Computed values

We ran r2SCAN meta-GGA on calcium mercury oxide (Ca₂HgO₃) (space group R-3m) and found that its calculated electronic band gap is 2.70 eV. We ran HISS on Ga₂CuAsS₂ (space group I-4m2) (-1% [100] uniaxial strain) and found that its calculated minimum direct band gap is 1.705 eV, its energy difference ΔE with respect to the unstrained lattice is 0.778 meV per atom and its σ (uniaxial, tension positive) is -1.263 GPa. We ran SevenNet-l3i5 (machine-learned potential) on Cu₂CaSiS₄ (space group I-42m) and found that its cell volume per atom is 19.9 Å3/atom. When SnTi₂Ca₂SiO₁₀ (space group C2) (+2.25% (010) biaxial strain) is calculated with r2SCAN meta-GGA, the calculated minimum direct band gap is 3.197 eV. When sodium cadmium aluminum sulfide (NaCd₂AlS₄) (space group I-42m) (in the unit cell of NaMg₂AlS₄) is calculated with DSH, the calculated electronic band gap is 4.05 eV. When Ba2PCl (space group R-3m) is calculated with PET-OMat-S (machine-learned potential) (remark: without LO-TO splitting), the ω_max(Γ) is 218 1/cm. We ran HSE06 hybrid DFT on strontium arsenide (Sr₃As₂) (space group P-3m1) (remark: doubtful: it relaxed to a cell whose proportions differ from the given one's by over 8%) and found that its reciprocal of the direction-averaged inverse hole effective mass is 0.450 m_e. We ran HSE06 hybrid DFT on MgTiRuIr intermetallic (space group F-43m) (+2% (111) biaxial strain) and found that its DOS near E_F (about ±0.2 eV) is 0.491 states/eV per atom, its average v_F is 6.047 10⁵ m/s, its energy difference ΔE with respect to the unstrained lattice is 12.05 meV per atom and its avg. in-plane stress (+ = tension) is 6.532 GPa.